1. FeTlNa2O4 (P2/m), Hf incorporated on the Tl sublattice (Hf_Tl), site fraction 1/4: r²SCAN+rVV10 (remark: doubtful) total spin moment per cell 0.000 μB, maximum local spin moment 3.955 μB
2. Cs3Cl2Br (P-3m1), S incorporated on the Br sublattice (S_Br), site fraction 1/4: TPSS total spin moment per cell 1 μB, maximum local spin moment 0.851 μB
3. Cr5NaSe8 (C2/m), neutral Se monovacancy (V_Se) (site 4 of 4), simulation box of 28 atoms: r²SCAN total spin moment per cell 32 μB, maximum local spin moment 3.530 μB
4. In8TeS2Se5, neutral In monovacancy (V_In) (site 1 of 8) in a sheet, simulation box of 32 atoms: LDA (remark: doubtful) total spin moment per cell 0.329 μB, maximum local spin moment 0.061 μB
5. Ba2SiSe4 (Ama2), B incorporated on the Si sublattice (B_Si), site fraction 1/4: SOGGA11 total spin moment per cell 1 μB, maximum local spin moment 0.174 μB
6. Na2ThAs2 (P-3m1), neutral Th vacancy, 45-atom cell: r²SCAN total spin moment per cell 4 μB, maximum local spin moment 0.361 μB
7. IrFr4O4 (C2/m), neutral O monovacancy (V_O), simulation box of 36 atoms: mBEEF (remark: not the ground state) total spin moment per cell 10 μB, maximum local spin moment 1.613 μB
8. YSc3In2N6 (C2), neutral Sc vacancy (site 3 of 3), 36-atom cell: mBEEF total spin moment per cell 3 μB, maximum local spin moment 0.372 μB
9. FeLi2Br4 (Cmmm), Bi incorporated on the Fe sublattice (Bi_Fe), site fraction 1/4: TASK total spin moment per cell 11 μB, maximum local spin moment 3.479 μB
10. ferric arsenate (FeAsO4) (P-1), neutral Li interstitial (Li_i), simulation box of 36 atoms: r²SCAN+rVV10 (remark: doubtful) total spin moment per cell 0.175 μB, maximum local spin moment 3.949 μB
11. β-tellurium trioxide, Zr incorporated on the Te sublattice (Zr_Te), site fraction 1/8: mBJ total spin moment per cell 2 μB, maximum local spin moment 0.242 μB
12. zircon-type hafnium silicate, Au incorporated on the Hf sublattice (Au_Hf), site fraction 1/8: r²SCAN total spin moment per cell 0.998 μB, maximum local spin moment 0.360 μB
13. CrPO5, N incorporated on the P sublattice (N_P) in a sheet, site fraction 1/4: mBEEF total spin moment per cell 4 μB, maximum local spin moment 1.152 μB
14. RuLaBa2O6 (P-1), Ra incorporated on the La sublattice (Ra_La), site fraction 1/4: N12 (remark: not the ground state) total spin moment per cell 11 μB
15. strontium oxychloride (Sr4OCl6) (P63mc), K incorporated on the Sr sublattice (K_Sr) (10-fold site), site fraction 1/16: r²SCAN total spin moment per cell 1 μB, maximum local spin moment 0.862 μB
16. Al4Ga3P6As (Cm), neutral Al monovacancy (V_Al) (site 1 of 4), simulation box of 28 atoms: r²SCAN (remark: doubtful: the moment doesn't fit the electron count, so bands are partly filled on this k-mesh) total spin moment per cell 1.667 μB, maximum local spin moment 0.393 μB